Computed values

## alpha-Al2O3 in R-3c, S on O's site
DD-RSH-CAM results
shortest S–O bond length, q = +6: 1.44 Å
displacement of S from the lattice site in charge state +6: 1.41 Å
shortest S–O bond length, q = +5: 1.50 Å
displacement of S from the lattice site in charge state +5: 1.40 Å